Formula	Space group	Case	Functional	Remark	Result	experiment
BiSbS3	C2/m, no. 12	-	HSE	doubtful: it includes the strain energy of another functional's geometry	heat of formation 0.32 eV/atom	-
lithium oxide Li2O	Pnma, no. 62	+0.75% [001] uniaxial strain	HSE	-	computed direct gap E_g,dir 7.472 eV; strain energy 0.057 meV atom⁻¹; σ (uniaxial, tension positive) 0.962 GPa	-
Sc4As2Se3	C2/m, no. 12	-	HSE	-	computed direct gap E_g,dir 0.969 eV	-
intermetallic Sc3Ru2Fe	P4/mmm, no. 123	under 12 GPa	GGA-PBEsol	-	volume 14.5 Å3/atom	-
intermetallic Ta3Co5	Cmmm, no. 65	-	r²SCAN	-	unit-cell parameter a 6.835 Å; length of lattice vector b 7.794 Å; c-axis length 3.878 Å; volumetric mass density 13.46 g/cm3; mean nearest-neighbour distance 2.513 Å; shortest Co–X distance (X in the first shell) 2.466 Å	-
intermetallic HgAg4	Immm, no. 71	-	GGA-PBEsol	-	mean density of states in a window of roughly ±0.2 eV centred on E_F 0.284 states/eV per atom; VRH shear modulus G 28.91 GPa; Young's modulus (Voigt–Reuss–Hill average) 79.75 GPa; Poisson's ratio (Voigt–Reuss–Hill average) 0.379; longitudinal sound velocity v_l (polycrystalline) 3.514 km/s; transverse wave speed c_T in a polycrystalline solid 1.549 km/s	-
Si5C2Sn3	Cm, no. 8	-1% [010] uniaxial strain	GGA-PBEsol	-	volume 18.4 Å3/atom	-
potassium manganese chloride KMnCl3	Pm-3m, no. 221	-	PBEsol+SOC	-	maximum local spin moment 4.331 μB; maximum absolute m_orb over all atomic sites 0.004 μB	KMnCl3 (α, Pnma): ordered moment 4.6 μB (for Mn)
Cr5Re2	I4/mmm	-	GGA-PBEsol	-	volume 12.1 Å3/atom	-
FrKAlAgCl6	F-43m	-	PET-MAD-S 1.6 (machine-learned potential)	-	volume 26.3 Å3/atom	-
InScGe2O7	C2/m, no. 12	C2 configuration, 67% heteroatomic pairs	r²SCAN	-	heat of formation -2.33 eV/atom	-
AgCuZnGeTe4	I-4, no. 82	-	r²SCAN	-	unit-cell parameter a 6.129 Å; c-axis length 12.29 Å; volumetric mass density 5.901 g/cm3; mean nearest-neighbour distance 2.606 Å; shortest Cu–X distance (X in the first shell) 2.556 Å; distance from Cu to its farthest first-shell neighbor 2.556 Å	-
intermetallic ReFe5Ni	R3m, no. 160	-	r²SCAN	-	mean density of states in a window of roughly ±0.2 eV centred on E_F 0.725 states/eV per atom; spin polarisation in the vicinity of the Fermi level -43.02 %; maximum local spin moment 3.049 μB	-
intermetallic Ta2FeCu	P4/mmm, no. 123	-	r²SCAN	-	mean density of states in a window of roughly ±0.2 eV centred on E_F 0.702 states/eV per atom; Fermi velocity averaged over the Fermi surface 2.877 10⁵ m/s; spin polarisation in the vicinity of the Fermi level 36.85 %; VRH shear modulus G 51.70 GPa; Young's modulus (Voigt–Reuss–Hill average) 143.3 GPa; elastic constant C11 261.5 GPa	-
Cu3Au-type Ni3In	-	+1.5% [001]/[110] shear strain	HSE	-	net magnetization 0.35 μB/atom	-
strontium magnesium telluride SrMg5Te6	C2/m, no. 12	-	HSE	doubtful: it includes the strain energy of another functional's geometry	heat of formation -1.10 eV/atom	-
intermetallic Mg4AuCu2Ga	R-3m, no. 166	-	GGA-PBEsol	-	heat of formation -0.22 eV/atom	-
CaFeSi2O6 hedenbergite	-	spins antiparallel between neighbouring (001) planes	GGA-PBEsol	doubtful: the cells may be in different spin or electronic states, so their differences needn't come from the stated change	ΔE relative to the FM-initialized calculation 211.1 meV per Fe atom	-
intermetallic Ta4AlSn	I422, no. 97	in the unit cell of Ta4AlGe	HSE	-	computed E_g 0.00 eV	-
Ta10Si6C	P-31m, no. 162	-	r²SCAN	-	volume 15.1 Å3/atom	-
C13H10N4Te5	C2, no. 5	-	r2SCAN+D3(BJ)	-	hole effective mass m_h* harmonically averaged over directions 1.214 m_0	-
intermetallic NbRu5CoAl5	I-4m2, no. 119	under 3 GPa	r²SCAN	-	mean density of states in a window of roughly ±0.4 eV centred on E_F 0.520 states/eV per atom	-
intermetallic YAg2In2	I4/mmm, no. 139	-	PET-MAD-S 1.6 (machine-learned potential)	-	lowest zone-center optical phonon frequency (negative if imaginary) 56.72 cm-1	-
B7NP6	I-4m2, no. 119	(001) in-plane biaxial strain of +3%	GFN1-xTB (tight binding)	-	conduction-band effective mass 0.42 m_0	-
intermetallic Ru2CoPt4Cu	P4/mmm, no. 123	(001) in-plane biaxial strain of -1%	r2SCAN-L	-	mean density of states in a window of roughly ±0.2 eV centred on E_F 0.949 states/eV per atom; spin polarisation in the vicinity of the Fermi level -17.69 %; maximum local spin moment 1.980 μB	-
intermetallic Hf3In2	R-3m, no. 166	-	SCAN+rVV10	-	mean density of states in a window of roughly ±0.2 eV centred on E_F 0.909 states/eV per atom	-
strontium tantalum bromide SrTaBr7	P2_1/m, no. 11	-	r2SCAN0	doubtful: the cells may differ in a second way, such as a distortion that only some of them made, so their differences needn't come from the stated change	computed E_g 3.06 eV	-
CuAl6	I4/mmm	-2.25% biaxial strain in the (001) plane	GGA-PBEsol	-	volume 15.0 Å3/atom	-
intermetallic MnPt6In	P4/mmm, no. 123	-	MS2	-	heat of formation -0.42 eV/atom	-
C6H6Br2N2O	P-1, no. 2	-	HSE06+D3(BJ)	-	computed direct gap E_g,dir 3.966 eV	-
Pt3TeS3Se2	P3m1, no. 156	(0001) in-plane biaxial strain of -3%	r2SCAN+D3(BJ)	-	volume 20.3 Å3/atom	-
intermetallic Zr6RuRh	I4/mmm, no. 139	(001) in-plane biaxial strain of -1.2%	PET-MAD-S 1.6 (machine-learned potential)	-	strain energy 2.337 meV atom⁻¹; average in-plane stress (tensile positive) -1.439 GPa	-